Simulation summary

r2SCAN+rVV10 gives neutral S on the Mo site (S_Mo) (next to 6 S) in W2Mo2S7Se in Pm (24-atom cell, from the pure elements) (remark: doubtful: it includes the strain energy of another functional's geometry) a defect formation energy of 6.4 eV.